DFT results

compound & symmetry & case & theory & remark & result \\
\hline
In2Ga4ScAlS12 & P1 & - & GGA-PBEsol & doubtful & mh* (harmonic average over directions) 0.915 mₑ \\
ordered Ga0.75Al0.25P & Cm, no. 8 & -1.5% (001) biaxial strain & MS2 & - & mh* (harmonic average over directions) 0.322 mₑ \\
CdZn3Se4 & P-43m & on the lattice of CdZn3S4 & GGA-PBEsol & - & mh* (harmonic average over directions) 0.248 mₑ \\
Sn3ZnS4 & P3m1, no. 156 & - & PW91 & doubtful: it relaxed to a cell whose proportions differ from the given one's by over 8% & mh* (harmonic average over directions) 0.684 mₑ \\
Li2TaVO6 & R3 & +1% uniaxial strain along [0001] & optB88-vdW & - & mh* (harmonic average over directions) 2.063 mₑ; E_strain -0.243 meV atom⁻¹; uniaxial stress σ (positive in tension) 1.834 GPa \\
ordered Ge0.5Si0.5O2 & Cmmm, no. 65 & at the lattice parameters of SnSiO4 & GGA-PBE & - & mh* (harmonic average over directions) 1.486 mₑ \\
TaNbS5 & Pmm2, no. 25 & - & rSCAN & - & mh* (harmonic average over directions) 1.534 mₑ \\
TiSi2O6 & C222, no. 21 & - & GGA-PBEsol & - & mh* (harmonic average over directions) 2.101 mₑ \\